First-principles data

Within HSE06+BSE, Ta2O5 (C2/m) (-0.75% biaxial strain in the (010) plane) is found to have an E_b (lowest direct exciton) of 0.755 eV, a lowest bright exciton energy of 4.116 eV and a RI at 589 nm (incl. excitons) of 2.073. When unstrained Ta2O5 (phase not stated) is measured, the refractive index is 2.24 (single crystal, at 514.5 nm). Within TASK, LiAlSiGeO6 (P2) (ε_biax = +1% in the (010) plane) is found to have a calculated minimum vertical band gap of 7.122 eV. α-carbon monoxide (P213) (at 2 gigapascals) was studied in HSE06+D3, where its calculated minimum vertical band gap equals 7.519 eV. Within GGA-PBEsol, Ti6VAl5 (P2/m) is found to have a ΔH_f of -0.33 eV per atom. CF3I (Cmce) was studied in r2SCAN+rVV10, where its average volume per atom equals 19.6 Å³/atom. cubic potassium metaniobate (at 8 gigapascals) was studied in HSE (remark: doubtful), where its hole conductivity effective mass (directional harmonic mean) equals 1.340 m_0. Within vdW-DF2, TaCo6Ag5 (Cmmm) (remark: doubtful: it includes the strain energy of another functional's geometry) is found to have a ΔH_f of 0.42 eV per atom. BaSrLaRuO6 (F-43m) was studied in HSE (remark: not the ground state; doubtful), where its hole conductivity effective mass (directional harmonic mean) equals 1.883 m_0. Within DSH, Zn2AlBiO6 (R3) is found to have a calculated band gap of 2.69 eV. Within r²SCAN, KLuTe4 (P4/nbm) (remark: doubtful: the gap is so narrow that the bands may be inverted) is found to have a conduction-band effective mass of 0.49 m_0. Within GGA-PBEsol, In4NP2As (Pmm2) is found to have a ΔH_f of -0.08 eV per atom. In2Al2PAs3 (Cmmm) was studied in mBEEF, where its electronic DOS in a window of about ±0.2 eV centered on the Fermi energy equals 0.435 states/eV per atom. C3Cl3N3 (C2/c) (at 2 gigapascals) was studied in HSE06+D3, where its calculated minimum vertical band gap equals 5.253 eV and its hole conductivity effective mass (directional harmonic mean) equals 1.751 m_0. Within r²SCAN, HfZrMo4O16 (C2) (ε_biax = -0.5% in the (001) plane) is found to have an average volume per atom of 12.9 Å³/atom. ScPd3 (Pm-3m) (cell fixed to that of CmPd3) was studied in r2SCAN+SOC, where its electronic DOS in a window of about ±0.4 eV centered on the Fermi energy equals 0.677 states/eV per atom. Within SCAN+rVV10, RhCo3N (Pm-3m) is found to have an electronic DOS in a window of about ±0.2 eV centered on the Fermi energy of 0.864 states/eV per atom, a spin polarization around the Fermi energy of -80.61 % and a maximum site-projected spin moment of 1.842 μ_B.